{"formula": "HCOOH* decomposition to HCOO* + H* over Ru(10-15) in the presence of coadsorbed ethylcyclopentadienyl (EtCp) at 1.8 nm⁻²", "case": "1.69 nm² surface supercell", "xc": "harmonic transition-state theory on r2SCAN+rVV10//rev-vdW-DF2", "remark": "the same calculation in rev-vdW-DF2 missed its lab check on clean surfaces' barriers; any barrier to entering the layer is left out", "log10 of the unblocked reaction probability per gas-surface encounter at 300 °C (no blocking by the layer)": 0.0}